{"compound": "α-cristobalite SiO2(101) with a single-silanol density of 4.9 nm⁻²", "system": "band of the bend of OH bonded to C and Hf (the lower in wavenumber of 2 such; one mode per cell) at the reacting site after the step O-HfCl3* + glycol → O-HfCl2(OCH2CH2OH)* + HCl (earlier: HfCl4 binds at O-H and loses Cl as HCl), cell area 1.6 nm²", "method": "rev-vdW-DF2", "remark": "not checked against measurements; the product may have lower forms; less sure, as it couples to atoms that were held", "infrared band strength per cell for out-of-plane polarisation [km/mol]": 0.4}